Simulation summary

| Compound | Space group | System | Method | Remark | Result |
|---|---|---|---|---|---|
| NbZrSb(0 0 1) slab | I4/mmm, tetragonal | d_slab = 7.4 Å | PBEsol+DMFT | - | long-time d-shell moment in the paramagnet (maximum over sites) 0.101 Bohr magnetons; max. d-shell μ_inst 1.684 Bohr magnetons; quasiparticle mass enhancement 1.050 |
| PtFe4 | I4/m, tetragonal | - | PBEsol+DMFT | - | long-time d-shell moment in the paramagnet (maximum over sites) 2.274 Bohr magnetons; max. d-shell μ_inst 2.612 Bohr magnetons |
| PdCoSb2(10-10) slab | P-3m1, trigonal | d_slab = 6.8 Å | PBEsol+DMFT | - | long-time d-shell moment in the paramagnet (maximum over sites) 0.255 Bohr magnetons; max. d-shell μ_inst 1.404 Bohr magnetons; quasiparticle mass enhancement 1.258 |
| V2S3 | P-1, triclinic | - | PBEsol+DMFT | - | long-time d-shell moment in the paramagnet (maximum over sites) 1.909 Bohr magnetons; max. d-shell μ_inst 2.389 Bohr magnetons |
| CoCuAl3 | R3m | - | PBEsol+DMFT | - | long-time d-shell moment in the paramagnet (maximum over sites) 0.419 Bohr magnetons; max. d-shell μ_inst 1.452 Bohr magnetons |
| Co21B6Sn2 | Fm-3m, cubic | Cu at the Co position (12-fold site), sublattice concentration 1/21 | PBEsol+DMFT | - | long-time d-shell moment in the paramagnet (maximum over sites) 0.587 Bohr magnetons; max. d-shell μ_inst 1.526 Bohr magnetons |
| MnY4Ge8 | Pmm2, orthorhombic | - | PBEsol+DMFT | - | long-time d-shell moment in the paramagnet (maximum over sites) 2.061 Bohr magnetons; max. d-shell μ_inst 2.645 Bohr magnetons |
| CoFe2Ge | F-43m, cubic | - | PBEsol+DMFT | - | long-time d-shell moment in the paramagnet (maximum over sites) 2.492 Bohr magnetons; max. d-shell μ_inst 2.708 Bohr magnetons |
| Fe3CrTa2 | R-3m, rhombohedral | - | PBEsol+DMFT | - | long-time d-shell moment in the paramagnet (maximum over sites) 0.423 Bohr magnetons; max. d-shell μ_inst 1.961 Bohr magnetons |
| Zn2Ir3Fe(0 1 0) slab | Cmmm, orthorhombic | d_slab = 12.7 Å | PBEsol+DMFT | - | long-time d-shell moment in the paramagnet (maximum over sites) 2.655 Bohr magnetons; max. d-shell μ_inst 2.862 Bohr magnetons |
| NaBa3Ru2O9 | P63/mmc | Mn substituting for Ru, 1 in 4 | PBEsol+DMFT | not the ground state | long-time d-shell moment in the paramagnet (maximum over sites) 2.684 Bohr magnetons; max. d-shell μ_inst 2.969 Bohr magnetons |
| MoBa2O4(0 0 1) slab | I4/mmm, tetragonal | d_slab = 6.7 Å | PBEsol+DMFT | - | long-time d-shell moment in the paramagnet (maximum over sites) 1.075 Bohr magnetons; max. d-shell μ_inst 1.924 Bohr magnetons; quasiparticle mass enhancement 2.238 |